Calculated properties

amorphous InGaZnO4, O atom (of a hydroxyl; neighbours Zn at 1.97 Å (which has 4 O), Zn at 2.15 Å (5 O), Ga at 2.18 Å (6 O); H at 0.983 Å; 0.98 Å from the defect) at interstitial H (charge -1; as a hydroxyl; nearest metals Zn at 2.5 Å, Ga at 2.6 Å, Ga at 2.6 Å, Zn at 2.7 Å and In at 3.0 Å) by LAK on r²SCAN geometries (remark: such values missed their lab check; a learned potential made the glass; it may ionize in a larger cell; metals trap two of the electrons, and in HSE06 such forms are almost never as stable as charge +1; includes a lasting rearrangement of the glass) → quadrupole coupling C_Q of ¹⁷O -4.83 MHz, field-gradient asymmetry η 0.72